Simulation summary

[r2SCAN meta-GGA] MnFeB3 in Cmcm: rms displacement of B along the a axis at 298 K = 0.068 Å, B rms displacement from equilibrium along b, ⟨u_b²⟩^(1/2), at 298 K = 0.061 Å, root mean square atomic displacement (B, ∥ c, 298 K) = 0.057 Å